Simulation summary

| formula | space group | system | functional | remark | result |
|---|---|---|---|---|---|
| Sr2TeSe | P4/mmm | - | DFT (PBEsol) | doubtful | electron effective mass m* 0.36 mₑ |
| rock-salt neptunium monotelluride | - | - | HSE06 hybrid DFT | - | calculated band gap Eg 0.00 eV |
| TiAl3-type InPd3 | - | -3% biaxial strain parallel to (001) | MS-B86bl | - | calculated band gap Eg 0.00 eV |
| MoRu3Si2 | P4/mmm | - | r²SCAN+rVV10 | - | volume 13.0 Å3/atom |
| Al3Co2 | I4/mmm | 4.5 GPa | r2SCAN meta-GGA | - | volume 11.8 Å3/atom |
| CrFeIr2 | Pmmm | +2% biaxial strain in the (001) plane | DFT-LDA | doubtful | magnetocrystalline anisotropy energy E_MCA (positive favors an easy axis) -0.202 meV per atom; uniaxial magnetocrystalline anisotropy constant Ku (positive for easy axis) -2.552 MJ/m³ |
| Bi2Mg2RbCs | P4mm | - | DFT (PBEsol) | - | formation enthalpy -0.50 eV per atom |
| ZrTiSi2Se2 | P4mm | - | SOGGA | - | single-crystal elastic constant C44 96.03 GPa; ν (Hill average) 0.213; vL (polycrystal) 6.471 km s⁻¹; transverse elastic wave velocity in the polycrystal 3.909 km s⁻¹; θD from elastic constants 503.7 K |
| L12 FeNi3 | - | +4.5% equibiaxial strain in (111), other strain components zero | HSE06 hybrid DFT | - | calculated band gap Eg 0.00 eV |
| ZnCdGeSe4 | I-4 | - | DFT-LDA | - | calculated lowest direct bandgap 0.731 eV |
| CaNaClBr2 | Cmcm | - | HSE06 hybrid DFT | - | calculated lowest direct bandgap 5.576 eV |
| Pt6CrNb | P-6m2 | - | DFT (PBEsol) | doubtful: two programs disagree under PBEsol | density of electronic states g(E) within roughly 0.2 eV on either side of the Fermi level 0.902 states/eV per atom |
| BiSc4Se3 | Pmmm | - | DFT (PBEsol) | - | volume 21.3 Å3/atom |
| Zn3Hg3SSe5 | P3m1 | +3.6% biaxial strain parallel to (0001) | MACE-MPA-0 (machine-learned potential) | - | volume 27.8 Å3/atom |
| GaIn4P4As | R3m | - | PET-MAD-S 1.6 (machine-learned potential) | - | shear modulus (VRH average) 31.61 GPa; polycrystalline Young's modulus (Hill) 81.54 GPa; single-crystal elastic constant C11 111.3 GPa; single-crystal elastic constant C12 43.76 GPa; single-crystal elastic constant C13 35.87 GPa; single-crystal elastic constant C33 129.3 GPa |
| CdMg7 | P-6m2 | - | HSE06 hybrid DFT | - | volume 22.2 Å3/atom |